Calculated properties

| Formula | Space group | System | Theory | Remark | Substitution energy [eV] |
|---|---|---|---|---|---|
| half-Heusler magnesium silver antimonide | - | substitutional Si impurity at the Sb site (SiSb), 1 out of 8 | PBEsol | doubtful | 0.69 |
| monoclinic Zn<sub>5</sub>Se<sub>2</sub>Te<sub>3</sub> | Cm, monoclinic | substitutional Al impurity at the Zn site (AlZn) (site 1 of 5), 1 out of 15 | PET-MAD-S 1.6 (machine-learned potential) | - | 0.23 |
| gamma-trigermanium tetranitride | - | substitutional vanadium impurity at the Ge site (4-fold site), 1 out of 12 | PBEsol | doubtful: it includes the strain energy of another functional's geometry | -0.58 |
| trigonal In<sub>4</sub>Se<sub>3</sub>S | P3m1, trigonal | substitutional Br impurity at the S site (BrS), 1 out of 4 | PET-OMat-S+D3(BJ) (machine-learned potential) | - | 0.29 |
| hexagonal Ge<sub>3</sub>Si | P6<sub>3</sub>mc, hexagonal | substitutional Al impurity at the Ge site (AlGe) (next to 1 Ge and 3 Si), (0001)-oriented, in-plane biaxial strain of -1.6%, 1 of 24 sites doped | PBE | doubtful: it includes the strain energy of another functional's geometry | 0.35 |
| trigonal WMoSe<sub>3</sub>Te | P3m1, trigonal | substitutional P impurity at the Te site (PTe), 1 out of 4 | PBE | doubtful: it includes the strain energy of another functional's geometry | 0.17 |
| rhombohedral KAuC<sub>2</sub>N<sub>2</sub> | R-3, rhombohedral | substitutional Sr impurity at the K site (SrK) (site 1 of 2), 1 out of 6 | MACE-MPA-0 (machine-learned potential) | - | -2.14 |
| trigonal HgZnSe<sub>2</sub> | P3m1, trigonal | substitutional Bi impurity at the Se site (BiSe) (next to 3 Hg and 1 Zn), 1 out of 16 | vdW-DF-C09 | doubtful: it includes the strain energy of another functional's geometry | 1.73 |
| orthorhombic ZrTiH<sub>2</sub> | Pmmm, orthorhombic | substitutional W impurity at the Ti site (WTi), 1 out of 8 | r2SCAN | - | 1.56 |
| monoclinic InGa<sub>5</sub>N<sub>6</sub> | Cm, monoclinic | substitutional C impurity at the N site (CN) (site 1 of 6), 1 out of 18 | SevenNet-l3i5 (machine-learned potential) | - | 2.62 |
| NiTeSe | P3m1 | S substituting for Te, 1 in 9 | PBEsol | - | -0.01 |
| cubic aluminium antimonide (AlSb) | F-43m, cubic | substitutional P impurity at the Sb site (PSb), 1 out of 16 | revTPSS | doubtful: it includes the strain energy of another functional's geometry | -0.67 |